When an K atom dissolved interstitially in amorphous MgSiO3 (defect charge +1, energetically preferred site of each cell, arithmetic mean over cells) is calculated with r2SCAN (remark: this method missed its lab check; a learned potential made the glass), the shortest K–X distance (X = any atom) is 2.54 angstrom.